amorphous HfO2 with 6.7 OH per nm², reaction O-H* + HfCp(OMe)3 → O-Hf(C5H5)(OMe)2* + MeOH (HfCp(OMe)3 = (cyclopentadienyl)trimethoxohafnium) at a full inhibitor layer of (dimethylamino)trimethylsilane (bound by SiMe3(NMe2) + H* → SiC3H9* + C2H7N; 2.5 per nm²), less one molecule per cell,, 1.19 nm² cell, gas at 10 Pa / transition-state theory on ωB97M-V//r²SCAN+rVV10 (remark: not checked against measurements; one patch of a glass that a learned potential made; with estimated vibrations) / log10 of the net rate per site in s⁻¹, ignoring competing reactions (150 °C): -0.5 / log10 of the net rate per site in s⁻¹, ignoring competing reactions (250 °C): 0.2 / log10 of the net rate per site in s⁻¹, ignoring competing reactions (350 °C): -0.5
pristine TiN(100), reaction Rh(acac)3 → Rh(acac)2* + acac* (Rh(acac)3 = tris(acetylacetonato)rhodium), 1.78 nm² cell, gas at 10 Pa / transition-state theory on r²SCAN+rVV10 (remark: this method missed its lab check on sticking probabilities; a higher saddle may lie on the way; crowded by its periodic images; the adsorbed molecule has a nearly broken bond) / Arrhenius activation energy of the reaction from the adsorbed state (250 °C): 0.77 eV / log10 of the prefactor of the reaction from the adsorbed state in s⁻¹ (250 °C): 11.7 / log10 of the rate constant of the reaction from the adsorbed state in s⁻¹ (250 °C): 4.3 / log10 of the forward rate per site in s⁻¹, ignoring the reverse reaction (250 °C): 3.8
NH₂-terminated α-cristobalite SiO₂(101) (4.9 NH₂/nm²), reaction Ru(tmm)(CO)3 → Ru(tmm)(CO)2* + CO (Ru(tmm)(CO)3 = tricarbonyl(trimethylenemethane)ruthenium), 1.63 nm² cell / r²SCAN+rVV10 (remark: not checked against measurements; the slab has a lower form; the surface is metastable, as it has a lower form) / reaction energy (from the separated reactants to the adsorbed products): 0.32 eV / reaction energy (from the separated reactants to the separated products): 0.48 eV / desorption energy of the gaseous product: 0.16 eV
clean ruthenium (0001) surface, reaction Ru(tmm)(CO)3 → Ru(tmm)(CO)2* + CO* (Ru(tmm)(CO)3 = tricarbonyl(trimethylenemethane)ruthenium) at a full inhibitor layer of (3-aminopropyl)triethoxysilane (bound by APTES → SiC9H22NO3* + ½ H2; 1.3 per nm²), less one molecule per cell,, 1.57 nm² cell, gas at 10 Pa / transition-state theory on optB88-vdW//r²SCAN+rVV10 (remark: not checked against measurements; from a constrained structure, not a true saddle; with estimated vibrations) / log10 of the reverse rate constant in s⁻¹ (250 °C): 11.4 / log10 of the reaction probability per collision (250 °C): 0.0
clean tungsten (110) surface, methoxo(methyl)bis(methylcyclopentadienyl)hafnium adsorbed on a full inhibitor layer of butanethiol (bound by BuSH → C4H9S* + ½ H2; 6.1 per nm²), 1.48 nm² cell / optB88-vdW//r²SCAN+rVV10 (remark: not checked against measurements) / molecular adsorption energy (negative if bound): -0.76 eV